1. substitutional chlorine impurity (Cl_O) in amorphous InGaZnO₄ prepared by melt quenching at 3 K/ps, nearest neighbors of the original O atom: Ga (1.88 Å), Zn (2.02 Å), Zn (2.10 Å), In (2.29 Å): r²SCAN (remark: a learned potential made the glass; not checked against measurements; one site in one model; includes a lasting rearrangement of the glass) reaction energy of filling the O vacancy (negative if favourable) (from ½Cl2, charge 0 when empty and +1 when filled, Fermi level at the conduction band minimum) -2.60 eV, reaction energy of filling the O vacancy (negative if favourable) (from ½Cl2, charge +2 when empty and +1 when filled, Fermi level at the conduction band minimum) -1.90 eV